DFT results

cubic WCaBa2O6, (110) slab, 5.9 Å film | r2SCAN+rVV10 | ionization potential: 5.1 eV
SnPbS2 (space group C2/m), (010) slab, 8.2 Å film | DFT-HSE06 (remark: doubtful: the cells may differ in a second way, such as a distortion that only some of them made, so their differences needn't come from the stated change) | ionization potential: 4.8 eV
CaBi2S4 (space group R-3m), sheet, 2 layers | HISS | ionization potential: 7.1 eV
CaBa4Te5, film, in (11-20) orientation,, about 10 Å thick ({110} on the underlying cubic axes) | DFT-PBEsol | ionization potential: 4.1 eV
AsP3, Se_As in a sheet, 1 in 12 | DFT-PBEsol (remark: doubtful) | ionization potential: 5.0 eV
CuKCl2, film, in (11-20) orientation,, about 10 Å thick (on the ordered crystal's own axes), with Rb for the outermost K | DFT (LDA) | ionization potential: 5.4 eV
SnCaF6 (space group Fm-3m), (001) slab, 8.4 Å film | DFT-PBEsol | ionization potential: 9.5 eV
AgYSe2 (space group P-421m), (100) slab, 13.2 Å film | DFT-HSE06 | ionization potential: 6.4 eV